With r2SCAN, we obtain for TiPd3Pt4 (space group I4/mmm, No. 139) a density ρ of 15.85 g/cm3, an E_hull (compound itself excluded from the hull) of 5 meV/atom, a cohesive energy of the solid of 5.45 eV per atom and a N(EF) of 0.98 per eV per atom.
Calculations on V2W2O11 (space group P21/c, No. 14) with r2SCAN+U yield a density ρ of 5.08 g/cm3 and an E_hull (compound itself excluded from the hull) of 27 meV/atom.
Calculations on Mg2Mo3O8 (space group P63mc) with r2SCAN yield a density ρ of 5.42 g/cm3, an E_hull (compound itself excluded from the hull) of -57 meV/atom and a cohesive energy of the solid of 5.74 eV per atom.
With r2SCAN+rVV10, we obtain for BaAu2Ga2 (space group I4/mmm, No. 139) a density ρ of 9.80 g/cm3, an E_hull (compound itself excluded from the hull) of 14 meV/atom, a cohesive energy of the solid of 3.79 eV per atom and a N(EF) of 0.56 per eV per atom.
With r2SCAN+U, we obtain for Zn3MnO4 (space group P3m1, No. 156) a density ρ of 5.37 g/cm3 and an E_hull (compound itself excluded from the hull) of 10 meV/atom.
Calculations on TaVO5 (space group Pnma) with r2SCAN+U+rVV10 yield a density ρ of 4.53 g/cm3 and an E_hull (compound itself excluded from the hull) of -10 meV/atom.
With SCAN, we obtain for BaLaIr2Si6 (space group P4mm, No. 99) a density ρ of 7.47 g/cm3 and a N(EF) of 0.25 per eV per atom.
With r2SCAN, we obtain for KRuO3 (space group P63/mmc, No. 194) a density ρ of 4.97 g/cm3, an E_hull (compound itself excluded from the hull) of 16 meV/atom and a cohesive energy of the solid of 4.55 eV per atom.
Calculations on ScCoSi (space group Pnma, No. 62) with r2SCAN yield a density ρ of 5.03 g/cm3, an E_hull (compound itself excluded from the hull) of -58 meV/atom, a cohesive energy of the solid of 5.25 eV per atom and a N(EF) of 0.32 per eV per atom.
With r2SCAN, we obtain for magnesium wolframate (MgWO4) (space group C2/m, No. 12) a density ρ of 5.60 g/cm3, an E_hull (compound itself excluded from the hull) of 45 meV/atom and a cohesive energy of the solid of 6.12 eV per atom. In the lab, MgWO4 (P2/c) shows a density of 6.89 g/cm³.
Calculations on Cs3MnH5 (space group I4/mcm, No. 140) with r2SCAN yield a density ρ of 3.49 g/cm3, an E_hull (compound itself excluded from the hull) of -28 meV/atom and a cohesive energy of the solid of 2.14 eV per atom.
With r2SCAN, we obtain for Mg3PN (space group Pm-3m, No. 221) a density ρ of 2.75 g/cm3, an E_hull (compound itself excluded from the hull) of 14 meV/atom and a cohesive energy of the solid of 3.55 eV per atom.